Calculated properties

According to PBEsol+DMFT at 600 K with a fixed double counting, paramagnetic, Cr₂AgS₄ in Fd-3m has a paramagnet's gap by DMFT of 0.0 eV, a largest instantaneous local moment along one axis by DMFT of 3.25 μB and a paramagnet's largest lasting local moment along one axis by DMFT of 2.99 μB. According to PBEsol+DMFT at 600 K with a fixed double counting, paramagnetic, NiNb in R-3m has a paramagnet's gap by DMFT of 0.0 eV, a mass enhancement by DMFT of 1.26, an electronic heat capacity coefficient γ by DMFT, per formula unit of 6.5 mJ/(mol K²), a largest instantaneous local moment along one axis by DMFT of 1.78 μB and a paramagnet's largest lasting local moment along one axis by DMFT of 0.23 μB. According to r2SCAN+DMFT at 600 K with a fixed double counting, paramagnetic, V7W in R-3m has a paramagnet's gap by DMFT of 0.0 eV, a mass enhancement by DMFT of 1.24, an electronic heat capacity coefficient γ by DMFT, per formula unit of 35.5 mJ/(mol K²), a largest instantaneous local moment along one axis by DMFT of 1.86 μB and a paramagnet's largest lasting local moment along one axis by DMFT of 0.26 μB. According to PBEsol+DMFT at 600 K with a fixed double counting, paramagnetic, Al₂NiMn in I4/mmm (double counting: fixed, bands: pbesol, kelvin: 600) has a paramagnet's gap by DMFT of 0.0 eV, a lasting local moment by DMFT of 2.07 μB and a largest instantaneous local moment along one axis by DMFT of 2.60 μB. At the r2SCAN+DMFT at 600 K with a fixed double counting, paramagnetic level, Co₈NbHf₃ in R3m shows a paramagnet's gap by DMFT of 0.0 eV, a mass enhancement by DMFT of 1.36, an electronic heat capacity coefficient γ by DMFT, per formula unit of 53.3 mJ/(mol K²), an instantaneous local moment by DMFT of 1.761 μB and a lasting local moment by DMFT of 0.22 μB. At the PBEsol+DMFT at 600 K with a fixed double counting, paramagnetic level, IrNi₈ in I4/mmm shows a paramagnet's gap by DMFT of 0.0 eV, a mass enhancement by DMFT of 1.74, an electronic heat capacity coefficient γ by DMFT, per formula unit of 100.3 mJ/(mol K²), a largest instantaneous local moment along one axis by DMFT of 1.05 μB and a paramagnet's largest lasting local moment along one axis by DMFT of 0.27 μB. According to r2SCAN+DMFT at 600 K with a fixed double counting, paramagnetic, MnNbP in Pnma has a paramagnet's gap by DMFT of 0.0 eV, a largest instantaneous local moment along one axis by DMFT of 2.21 μB and a lasting local moment by DMFT of 1.20 μB. According to PBEsol+DMFT at 600 K with a fixed double counting, paramagnetic, Ni₆MgAs₄ in P-6m2 has a paramagnet's gap by DMFT of 0.0 eV, a mass enhancement by DMFT of 1.30, an electronic heat capacity coefficient γ by DMFT, per formula unit of 16.2 mJ/(mol K²), a largest instantaneous local moment along one axis by DMFT of 1.00 μB and a paramagnet's largest lasting local moment along one axis by DMFT of 0.06 μB.